Calculated properties

Q: What does r2SCAN+rVV10 give for single-layer Ga$_{2}$Se$_{3}$ with an α-In$_{2}$Se$_{3}$-type structure (in a form with sixfold metals and the middle anion centred (AbCaB), on the polar form's lattice) (remark: not checked against measurements)?
A: The relative energy (polar phase set to zero) is 463.84 meV per 5-atom cell.

Q: What does r2SCAN+rVV10 give for single-layer Ga$_{2}$S$_{3}$ with an α-In$_{2}$Se$_{3}$-type structure (at +2% biaxial strain, in a form that is polar, but stacked as AbBaC, on the polar form's lattice) (remark: not checked against measurements)?
A: The relative energy (polar phase set to zero) is 3.81 meV per 5-atom cell.

Q: What does r2SCAN+rVV10 give for single-layer In$_{2}$Se$_{3}$ (α-In$_{2}$Se$_{3}$ prototype) (at -4% biaxial strain, in a form that is polar, but stacked as AbBaC, on the polar form's lattice) (remark: not checked against measurements)?
A: The relative energy (polar phase set to zero) is 13.71 meV per 5-atom cell.

Task: estimate the r2SCAN result for single-layer In$_{2}$S$_{3}$ with an α-In$_{2}$Se$_{3}$-type structure (at +1% biaxial strain, in a form with sixfold metals and the middle anion centred (AbCaB), on the polar form's lattice) (remark: not checked against measurements).
Answer: relative energy (polar phase set to zero) 120.53 meV per 5-atom cell